DFT results

When Si0.5Ge0.5 (alloy, amorphous) is measured, the optical gap is 1.45 eV (film, hydrogenated a-Si,Ge:H, about 50 at.% Ge, glow discharge, Tauc plot).
Q: What does revPBE give for P$_{\mathrm{Ge}}$ in zinc-blende Si$_{0.5}$Ge$_{0.5}$ (1 in 16)?
A: The calculated largest spacing between adjacent energy levels near the Fermi level is 0.675 eV and the calculated energy gap between occupied and unoccupied states is 0.000 eV.